First-principles data

Formula; Case; Theory; Remark; ¹⁷O quadrupole coupling constant (C_Q) [MHz]
InGaZnO4 (amorphous); "O atom (bonded to 3 In; 3.59 Å from the defect) at an O vacancy holding one H (charge -1; as H on metal; the missing O was bonded to 2 Ga and 1 Zn; nearest metals Ga at 1.9 Å, Zn at 2.1 Å, Ga at 2.7 Å, Ga at 3.1 Å and Zn at 3.4 Å)"; LAK on r2SCAN geometries; "such values missed their lab check; a learned potential made the glass; it may ionize in a larger cell; metals trap two of the electrons, and in HSE06 such forms are almost never as stable as charge +1"; 4.24